Calculated properties

rev-vdW-DF2 predicts that subsurface interstitial O in stepped Rh(211) (most stable subsurface site at depths of 2.15 to 4.3 Å, 1.4 O per nm²) has a Δz of O from the topmost clean-surface atoms (positive outward) of -2.97 Å, a shortest d(O–Rh) of 1.91 Å and a Bader charge of the oxygen atom of -0.81 e.

PBEsol + harmonic transition-state theory on rescaled r2SCAN geometries and vibrations predicts that O migration by the interstitial mechanism in V2N in P-31m (in the fastest direction, within the (001) plane, under 1 bar each of H2O and H2, as if the solution stayed dilute and no compound formed) (remark: not checked against measurements; one saddle of the network is mostly a move of host atoms, with an assumed prefactor) has a log10 permeability in atoms/(m·s) at 100 °C of -5.0, a log10 permeability in atoms/(m·s) at 400 °C of 6.0 and a log10 permeability in atoms/(m·s) at 800 °C of 11.3.

optB88-vdW on rev-vdW-DF2 geometries gives an ordered monolayer of the carboxylic acid C13H10O2 (R-COOH → RCOO* + ½ H2, R = biphenyl-4-yl) on bare NiAl(110) surface (surface density 4.33 molecules per nm², 2 in each cell) (remark: this kind of calculation missed its lab check; such changes were mostly too negative; noisy by about 0.05 eV) a work function difference (coated minus uncoated) of -2.03 eV.

HSE06 gives N substituting for O neighboring N substituting for O in bixbyite indium sesquioxide (charge +2, spin 1, about C2 symmetry, nucleus: O with 4 In at 2.10 to 2.28 Å, 3.25 Å from the atom with the most spin, mean of 2 alike) a local p-channel spin population (PAW-sphere projection) of 0.011 electrons.

transition-state theory on rev-vdW-DF2//r2SCAN+rVV10 predicts that the reaction O-H* + TiCp(NMe2)3 → O-Ti(NMe2)3* + CpH (first ligand exchange) on hydroxylated anatase TiO₂(001) with 4.7×10¹⁴ cm⁻² terminal OH groups (slab model with a 1.28 nm² lateral cell) (remark: r2SCAN+rVV10 missed its lab check on barriers; a barrierless path may exist; a lower path may exist; charge probably enters the slab's conduction band, so it's sensitive to the k-mesh and method) has a base-10 logarithm of the rate constant (s⁻¹) at 100 °C, with the adsorbed state as the initial state of 1.7, a base-10 logarithm of the rate constant (s⁻¹) at 200 °C, with the adsorbed state as the initial state of 4.1, a base-10 logarithm of the rate constant (s⁻¹) at 300 °C, with the adsorbed state as the initial state of 5.7 and a base-10 logarithm of the rate constant (s⁻¹) at 400 °C, with the adsorbed state as the initial state of 6.9.

r2SCAN ΔSCF on r2SCAN+rVV10 geometries predicts that a C atom (bonded to 3 H and C) of intact adsorbed EtSH on bare Cu₂O(111) surface (coverage = 0.81/nm2) (remark: its lab check passed, but had no case like this; another termination may be more stable; the surface is metastable, as it has a lower form) has a C 1s BE (vs. E_vac of the adsorbate-free surface, one-point calibration to experiment) of 290.46 eV.

r2SCAN gives Fe segregated at the Σ3 (112)[11̄0] symmetric tilt grain boundary in fcc Cu (1 solute atom per 0.63 nm²) (remark: this method missed its lab check) a solute segregation energy to the lowest-energy site from a substitutional site in bulk Cu (negative if bound) of -0.06 eV.

r2SCAN+rVV10 on rescaled r2SCAN geometries gives interstitial B in Ta2AlC in P63/mmc (most stable site, B takes a site of C and pushes that atom out, B next to 6 Ta, host C displaced off the lattice sites, B taken from α-rhombohedral B) (remark: not checked against measurements; the lowest interstitial has a host atom off its site, which may take a high barrier to reach; in the undisturbed crystal it would dissolve less, bind to vacancies more strongly and perhaps move faster) a solution energy E_sol excluding zero-point energy of 0.96 eV.

PBEsol predicts that orthorhombic CaAu₂ in Imma, orthorhombic (remark: not checked against measurements) has a ħ²ω_p² (Drude, E ∥ a) of 35.1 eV², a (ħω_p,b)² of 21.8 eV² and a ħ²ω_p² (Drude, E ∥ c) of 26.8 eV².

r2SCAN predicts that a Ga atom (bonded to 4 O; 3.70 Å from the defect) at an O vacancy (charge +2; the missing O was bonded to 1 In, 1 Ga and 2 Zn; nearest metals Ga at 1.9 Å, Zn at 2.3 Å, Zn at 2.3 Å, In at 2.8 Å and Zn at 3.4 Å) in amorphous In-Ga-Zn oxide (In:Ga:Zn = 1:3:2) (remark: not checked against measurements; a learned potential made the glass; without the cell's charged background, about 0.2 eV higher per unit of positive charge; with the core hole its sign may differ) has a Ga 1s binding energy shift in the initial-state approximation, relative to the Ga mean in the pristine film of 0.45 eV and an initial-state ΔBE(Ga 1s) vs. the same atom without the defect of 0.46 eV.

PBEsol (partly with r2SCAN force constants) + T-matrix and Boltzmann transport gives Cu substituting for Si in 3C-carborundum (charge state -1, 2 unpaired electrons, free-carrier scattering neglected, defect concentration 1 × 10²⁰ cm⁻³) (remark: the same calculation in r2SCAN missed its lab check on dopants that give free carriers; the defect's scattering is probably a little low; leaves out scattering by the defect's spin or reorientation; may not be converged in the phonon mesh; rough, as its electronic state depends on the k-points; sensitive to a small gap between the defect's levels) a lattice thermal conductivity κL at 200 K of 118 W/(m·K), a lattice thermal conductivity κL at 400 K of 93.8 W/(m·K) and a lattice thermal conductivity κL at 600 K of 74.9 W/(m·K).

PBE0-D3(BJ) on r2SCAN+rVV10 geometries gives the reaction Si-Si + HBr → Si-Br + H-Si of one molecule with one Si-Si bond in non-crystalline SiC hydrogenated to 42 at.% H (cell formula Si₄₀C₄₄H₆₀) (one typical scissile bond of 2.39 Å, first coordination shell of the attacked Si: 1 H, 2 C, 1 Si, of the leaving Si: 2 C, 2 Si at 95°, 115° and 130° from the bond) (remark: the glass is a bond-switching model) a calculated zone-centre energy gap of the cell prior to the molecule's arrival of 4.35 eV, a calculated zone-center band gap of the supercell with the intact molecule next to the reaction site of 4.37 eV and a calculated HOMO–LUMO gap of the product cell at Γ of 4.54 eV.